According to r2SCAN meta-GGA, AgZn2InO4 [I-42m] (-1% uniaxial strain along [110]) has a strain energy of 0.323 meV/atom and a σ_uniaxial (tensile > 0) of -0.752 GPa.

According to HSE06+D3(BJ), Sn2TiS3Se3 [P3m1] has a calculated direct gap E_g,dir of 1.066 eV, a harmonic mean of the directional hole effective masses of 0.252 m_e, a G_VRH of 28.26 GPa, a VRH Young's modulus of 69.79 GPa, a C11 of 140.0 GPa and a C12 of 34.17 GPa.

At the DFT (PBEsol) level, Y2BiO2 [I4/mmm] (+4.5% uniaxial strain along [100]) shows a mean density of states in a window of roughly ±0.2 eV centred on E_F of 0.130 states/eV per atom and a σ_uniaxial (tensile > 0) of 3.854 GPa.

According to r2SCAN meta-GGA, ScInW2O8 [P-3m1] has a conduction-band effective mass of 1.22 m_e.

At the SevenNet-l3i5 (machine-learned potential) level, Y4NbV3Si4 [I-42m] shows a C44 of 37.37 GPa, a polycrystalline Poisson's ratio ν (Hill average) of 0.333, an aggregate compressional wave velocity V_P of 5.040 km/s, a transverse acoustic velocity v_T in polycrystalline form of 2.523 km/s and a θ_D^el of 311.2 K.

At the HSE06 hybrid DFT level, Zr4Si2CN [P-3m1] (remark: without LO-TO splitting) shows a highest optical phonon frequency at Γ of 581 cm^-1.

At the DFT (PBEsol) level, Sc4HfRu [P4/mmm] shows a (ρλ)_ab of 13.05 10⁻¹⁶ Ω m², a (ρλ)_c of 23.10 10⁻¹⁶ Ω m², a polycrystalline Poisson's ratio ν (Hill average) of 0.291, an aggregate compressional wave velocity V_P of 4.569 km/s, a transverse acoustic velocity v_T in polycrystalline form of 2.482 km/s and a θ_D^el of 298.8 K.

According to WC, CdZn2PBr3 [Pm] has a calculated E_gap of 1.5 eV.

At the r2SCAN meta-GGA level, CsRbZnSe [F-43m] (using the CsRbZnTe cell parameters) shows a lowest Γ-point phonon frequency excluding acoustic modes (imaginary reported as negative) of 29.37 cm^-1, an average electronic part of the relative permittivity of 5.363, a mean long-wavelength refractive index of 2.316 and a birefringence (n_e − n_o) of 0.000.

According to HSE06 hybrid DFT, Cs3AuC4N4 [R3c] has a volume per atom of 27 Å³ per atom.

At the r2SCAN+D3(BJ) level, SrMg2P2O8 [R-3] shows a lowest Γ-point phonon frequency excluding acoustic modes (imaginary reported as negative) of 95.99 cm^-1, an average electronic part of the relative permittivity of 2.759, a mean long-wavelength refractive index of 1.661 and a birefringence (n_e − n_o) of -0.002.

At the DD-RSH-CAM level, ordered KSe0.25S0.75 [P3m1] shows a calculated E_gap of 3.9 eV.

According to HSE06 hybrid DFT, CdO [R3m] (ε = +2% along [0001], all other strain components zero) has a calculated direct gap E_g,dir of 1.050 eV, a strain energy of 2.739 meV/atom and a σ_uniaxial (tensile > 0) of 2.703 GPa. When unstrained CdO (rock salt, Fm-3m) is measured, the smallest direct gap is 2.3 eV.

At the MACE-MPA-0 (machine-learned potential) level, Na2CoSnO4 [P2/m] shows an incompressibility of 93 GPa.

At the DFT (PBEsol) level, Ag2CdGeSeTe3 [Cm] shows a lowest Γ-point phonon frequency excluding acoustic modes (imaginary reported as negative) of 26.85 cm^-1.

At the HSE06 hybrid DFT level, Li6AsP [P-6m2] shows a ρ_calc of 2.031 g/cm^3, a mean NN distance of 2.483 Å, a lattice parameter a of 4.271 Å, a unit-cell parameter c of 7.632 Å and an average P-site bond length (11 nearest neighbors) of 2.637 Å.

According to optB88-vdW, ordered In0.25Al0.75Sb0.25As0.75 [P3m1] (biaxial ε_∥ = +1.5%, (10-10) plane) has a strain energy of 4.372 meV/atom and a mean in-plane stress (negative in compression) of 1.712 GPa.

According to optPBE-vdW, CuAsTe [P-3m1] has a volume per atom of 26 Å³ per atom.

According to HSE06 hybrid DFT, Cu3Al3Se4S2 [Cm] has a conduction-band effective mass of 0.17 m_e.

According to DFT (PBEsol), CaSr2Sb2 [P-3m1] has a θ_D^el of 186.2 K.

According to r2SCAN meta-GGA, Hf2GeN4 [I-42d] (remark: doubtful: the cell and its end members may not have kept one structure) has a ΔH_mix relative to Hf3N4 (I-43d) and Ge3N4 (I-43d) of 28.92 meV/atom.

According to rSCAN, ZrNiCuIn [F-43m] has a mean density of states in a window of roughly ±0.2 eV centred on E_F of 0.406 states/eV per atom and a Fermi velocity averaged over the Fermi surface of 4.109 10⁵ m/s.

According to DFT (PBEsol), Ti3Ir2NiAl3 [P-62m] (biaxially strained by +4.5% in the (0001) plane, cell otherwise fixed) (remark: without LO-TO splitting) has a highest optical phonon frequency at Γ of 309 cm^-1.

According to optB86b-vdW, Co3MoN4 [Pmn21] has a mean density of states in a window of roughly ±0.4 eV centred on E_F of 0.627 states/eV per atom.

According to DFT (PBEsol), CdMg2S2Se [Cmc21] has a conduction-band effective mass of 0.21 m_e.

At the DFT (PBEsol) level, NaCu2VSe4 [P-42m] shows a ΔE_f of -0.6 eV/atom.

According to DFT-LDA, fct CoPt has a lowest Γ-point phonon frequency excluding acoustic modes (imaginary reported as negative) of 169.5 cm^-1.

According to OFR2, Co2Si [Fm-3m] (biaxial ε_∥ = +1%, (001) plane) has a mean density of states in a window of roughly ±0.2 eV centred on E_F of 1.391 states/eV per atom, a Fermi velocity averaged over the Fermi surface of 3.053 10⁵ m/s, an electron spin polarization in an energy window around E_F of -32.34 %, a max. atomic spin moment m_s of 0.208 μ_B, a strain energy of 1.929 meV/atom and a mean in-plane stress (negative in compression) of 3.041 GPa.

According to r2SCAN+D4, ordered GaP0.4As0.4Sb0.2 [Imm2] (remark: doubtful: it includes the strain energy of another functional's geometry) has a ΔE_f of -0.4 eV/atom.

At the HSE06 hybrid DFT level, ordered ZnSn0.5Si0.5As0.5P1.5 [P1] shows a ΔE_f of -0.3 eV/atom.

According to SG4, YPtNi [Imma] (remark: doubtful: the average over energy may be far from the value at the Fermi level itself, and can even change the other way) has a mean density of states in a window of roughly ±0.2 eV centred on E_F of 0.543 states/eV per atom.

At the DFT (PBEsol) level, Nb3WC2N2 [Pmm2] shows a calculated E_gap of 0.0 eV.